Calculated properties

Compound & Symmetry & Case & Method & Remark & Directionally averaged hole effective mass (harmonic mean) [m_e] \\
\hline
monoclinic benzene (C6H6) & P21/c & -3% biaxial strain in the (001) plane & mTASK & doubtful & 2.757 \\